crystal	symmetry	system	method	result
Li2BiO2(IO3)	Pnnm	-	r²SCAN	density 5.67 g/cm³; energy above competing phases 91 meV/atom; cohesive energy 3.57 eV/atom
FeRuIrAl	P4mm	-	r²SCAN	density 11.70 g/cm³; energy above competing phases 58 meV/atom; cohesive energy 5.93 eV/atom; states at Fermi level 0.36 per eV per atom
Ca7SnO8	R3m	spin polarisation off	r²SCAN	density 3.86 g/cm³; cohesive energy 5.44 eV/atom
In2Ge3N4	P21/m	-	r²SCAN	density 5.93 g/cm³; energy above competing phases 38 meV/atom; cohesive energy 4.04 eV/atom; states at Fermi level 0.11 per eV per atom
Sc2GaN3	Imm2	-	r²SCAN	density 4.71 g/cm³; energy above competing phases 258 meV/atom; cohesive energy 5.62 eV/atom
AlCrO4F	P63/mmc	-	r2SCAN+rVV10	density 2.93 g/cm³; energy above competing phases 17 meV/atom; cohesive energy 5.33 eV/atom
V5NiIn2	I4/mcm	-	r²SCAN	density 7.18 g/cm³; energy above competing phases 170 meV/atom; cohesive energy 4.05 eV/atom; states at Fermi level 0.62 per eV per atom
MnCoRhSi	F-43m	-	r²SCAN	density 8.35 g/cm³; energy above competing phases 21 meV/atom; cohesive energy 5.11 eV/atom; states at Fermi level 0.23 per eV per atom